Computed values

Zn<sub>2</sub>Ag<sub>10</sub>Ba (space group P-1), point defect V<sub>Zn</sub><sup>0</sup>, 26-atom cell, from the pure elements | SG4 (remark: doubtful: it includes the strain energy of another functional's geometry) | E<sub>form</sub> 1.2 eV